First-principles data

compound & space group & system & theory & remark & result \\
\hline
α-quartz SiO$_{2}$ & P3$_{2}$21 & V$_\text{Si}$, total magnetic moment 1 μB for q = -1 and 0 μB for q = -2, metastable configuration at q = -1 & HISS & one charge is never the lowest (negative U); such values missed their lab check & E$_{rel}$ (q = -1, from the q = -2 geometry) 1.42 eV; Huang–Rhys factor in charge state -1, starting from the geometry of charge state -2 30; effective phonon frequency ħΩ for charge state -1 in the -1/-2 configuration coordinate diagram 39 meV; E$_{rel}$ (q = -2, from the q = -1 geometry) 1.46 eV; Huang–Rhys factor in charge state -2, starting from the geometry of charge state -1 29; effective phonon frequency ħΩ for charge state -2 in the -1/-2 configuration coordinate diagram 43 meV \\
gaseous HfCpCl & - & name: chloro(cyclopentadienyl)hafnium & ωB97M-V//ωB97X-D3(BJ) & a ground state's spin is unsure; spin-contaminated & cation relaxation energy (E$_{relaxed}$ − E$_{neutral}$ geometry) -0.22 eV; energy change of the anion on relaxation from the neutral geometry -0.03 eV \\
amorphous MgSiO3 & - & reaction Si-O + H2O → Si-OH + H-O of one molecule with one Si-O bond, at one 1.6 Å bond picked for a low transition state, with the attacked Si bonded to 4 O, and the leaving O to 1 Si and 3 Mg at angles of 116°, 118° and 139° to the bond & PBE0-D3(BJ) on r2SCAN+rVV10 geometries & barely checked against measurements; a learned potential made the glass; other bonds change too; probably about 0.2 eV too low, to judge by coupled cluster on molecules; the search is unsure in glasses with a metal; includes the molecule's move from another atom, where it may react more easily; the attacked bond doesn't fully break & E$_{a}$ (from the molecule's lowest state next to the bond) 1.24 eV \\
Si–N bond-breaking reaction between HCl and Si(NH$_{2}$)$_{3}$-NH$_{2}$ (silicon nitride in the cluster approximation) under aqueous conditions & - & 3 additional explicit water molecules, 1 M preassociated etchant, direct pathway without adduct formation & PBE0-D3(BJ)/SMD//B3LYP-D4 & this method missed its lab check; a lower path may exist; ωB97M-V's Si-N barriers are far below those from measured etch rates & activation free energy at 25 °C (largest rise from the reactants or any earlier minimum) 56.4 kJ mol⁻¹; log₁₀(k$_{TST}$/s⁻¹) per bond (25 °C, [preassociated etchant] = 1 M) 2.9 \\
an isolated pair of neutral Cu and Pt atoms & - & lowest electronic state found, head-on collision, by centre-of-mass energy & scalar-relativistic ωB97M-V & not checked against measurements & classical turning point at 300 eV 0.877 Å; classical turning point at 1000 eV 0.658 Å; classical turning point at 3000 eV 0.4849 Å \\
surface reaction Ni(CH$_{2}$CHCH$_{2}$)(ads) → Ni(CH$_{2}$CHCH)(ads) + H(ads) on NiAl(110) (Al/Ni termination, Al precoverage 12.8 nm⁻²) & - & 0.94 nm² of surface per periodic cell & RPBE//rev-vdW-DF2 & the barrier may be too high, as the path starts above the reactants' lowest state; the surface itself rearranges; the barrier may be too low, as DFT didn't follow the whole path & reaction barrier measured from the adsorbed reactant 2.27 eV; reverse barrier referenced to the products adsorbed separately 1.13 eV \\
H/Si(110) surface, H-covered everywhere but the reaction site & - & reaction SiHCl3(g) → SiHCl2* + Cl* (dissociative adsorption) at two bonded surface atoms (bare Si and bare Si), cell cross-section 1.25 nm² parallel to the surface & HSE06-D3(BJ)//r2SCAN+rVV10 & not checked against measurements & adsorption energy before reaction (negative if bound) -0.54 eV; reaction energy relative to the separated reactants -2.59 eV \\
aqueous equilibrium [Ni(OH)3(H2O)3]⁻ ⇌ [Ni(OH)4(H2O)]²⁻ + H2O + H⁺ & - & - & r2SCAN-D4/SMD//B3LYP-D4 with 12 explicit outer waters & the same calculation in ωB97M-V/SMD missed its lab check; the method's mean absolute error on like measurements is 2.6 log units & acidity constant pK_a at 25 °C 13.1 \\
beta-Si3N4 & P63/m & interstitial H next to interstitial O, charge 0, spin 1/2, about C1 symmetry, nucleus: N with 3 Si at 1.74 Å, 2.53 Å from the atom with the most spin & hybrid DFT (HSE06) & this charge is never the stable one & smallest-magnitude principal value of the ¹⁴N hyperfine tensor -0.26 MHz; ¹⁴N HFC principal value A$_{ii}$ (second largest in magnitude) -0.27 MHz; principal ¹⁴N hyperfine coupling constant of largest magnitude 8.93 MHz; core spin-polarisation contribution to the ¹⁴N Fermi contact term -2.89 MHz \\
bare ruthenium(0001) & - & reaction RuO4 → RuO3* + O* at a full inhibitor layer of ethanethiol (bound by EtSH → C2H5S* + ½ H2; 6.3 per nm²), less one molecule per cell,, cell footprint 1.57 nm² & optB88-vdW//r2SCAN+rVV10 & not checked against measurements; the inhibitors move aside, over an unknown barrier & reaction energy to the adsorbed products, relative to the separated reactants -3.58 eV \\
InGaZnO$_{4}$ in a low-density amorphous state at 5.53 g/cm³ & - & In atom (bonded to 6 O at 2.08 to 2.35 Å), quenched, defect-free, sample ID 3 & DFT (r2SCAN) & such values missed their lab check, which had only other elements; a learned potential made the glass; the sign means little, as η is near 1 & ¹¹⁵In C_Q -128 MHz; EFG asymmetry parameter η 0.98 \\
zinc blende SiGe & - & V$_\text{Si}$-H$_\text{i}$ complex, an ordered alloy, charge 0, spin 1/2, about Cs symmetry, nucleus: Si with 4 Ge at 2.40 to 2.41 Å, 6.08 Å from the atom with the most spin, mean of 2 alike & hybrid DFT (HSE06) & - & spin-up minus spin-down electron count in the atom's Voronoi cell 0.019 electrons; s contribution to the site's PAW-sphere spin magnetisation 0.001 electrons; p-orbital spin population in the atom's PAW sphere 0.007 electrons \\
H-covered Ge(001)-2×1 & - & reaction H* + H* → H2(g) (recombinative desorption) with one atom from each of two neighbouring top atoms that aren't dimerised (GeH-H and SnH-H), 2.56 nm² cell & transition-state theory on r2SCAN+rVV10 & this method missed its lab check on barriers; a lower path may exist & base-10 logarithm of the barrier-crossing rate constant in s⁻¹ at 300 °C -0.6; base-10 logarithm of the barrier-crossing rate constant in s⁻¹ at 400 °C 1.6; base-10 logarithm of the barrier-crossing rate constant in s⁻¹ at 500 °C 3.2 \\
P2* → 2 P* on Ir(111) & - & - & harmonic transition-state theory on optB88-vdW//rev-vdW-DF2 & the same calculation in rev-vdW-DF2 missed its lab check on barriers & log₁₀ of the forward rate constant k$_{f}$ (s⁻¹) at 200 °C 12.0; log₁₀ of the forward rate constant k$_{f}$ (s⁻¹) at 300 °C 12.1; log₁₀ of the forward rate constant k$_{f}$ (s⁻¹) at 400 °C 12.2; log10 of the reverse rate coefficient in s⁻¹ per surface site at 300 °C, for unit coverages of the reacting species 1.9 \\
regular network Al-O bond near the interface of a-InGaZn$_{4}$O$_{7}$ with an a-Al$_{2}$O$_{3}$ overlayer & - & 0.9 Å into the amorphous Al2O3 from interface 1, total charge 0, reaction: Al-O + H2 → Al-H + H-O & hybrid DFT (HSE06) & one path at one site in one model; the reactants have a lower arrangement; not checked against measurements & activation barrier in the forward direction 0.88 eV; total-energy change from initial to final state 0.43 eV \\
CCC* → C2* + C* on Al/Sc-terminated Al$_{3}$Sc(111) & - & - & rev-vdW-DF2 & this method missed its lab check & reaction barrier measured from the adsorbed reactant 1.06 eV \\